When AlGa$_{6}$Mg (P4/mmm) is calculated with r2SCAN meta-GGA (remark: doubtful: the k-mesh, or the interpolation on it, may be too coarse), the a-axis length is 4.027 Å, the length of lattice vector c is 8.609 Å, the mean nearest-neighbour distance is 2.847 Å, the minimum first-shell distance around Mg is 2.847 Å and the first-shell Mg bond distance (max.) is 2.972 Å.

We ran r2SCAN meta-GGA on IrPtSi$_{2}$Sr$_{2}$ (P$\bar{4}$m2) and found that its a-axis length is 4.041 Å, its length of lattice vector c is 9.049 Å, its density is 6.951 g/cm3, its mean nearest-neighbour distance is 2.684 Å, its minimum first-shell distance around Sr is 3.200 Å and its first-shell Sr bond distance (max.) is 3.440 Å.

When Au$_{5}$CuIn$_{2}$ (Pmm2) ((010) plane strained biaxially by -1%) is calculated with r2SCAN meta-GGA, the a-axis length is 4.581 Å, the b is 6.111 Å, the length of lattice vector c is 5.072 Å, the density is 14.94 g/cm3, the mean nearest-neighbour distance is 2.839 Å and the minimum first-shell distance around In is 2.843 Å.

When ordered Ta$_{0.5}$Nb$_{0.5}$N (Cm) (3 GPa) is calculated with r2SCAN meta-GGA, the a-axis length is 13.24 Å, the b is 3.146 Å, the length of lattice vector c is 5.433 Å, the density is 9.709 g/cm3, the mean nearest-neighbour distance is 1.966 Å and the minimum first-shell distance around N is 1.957 Å.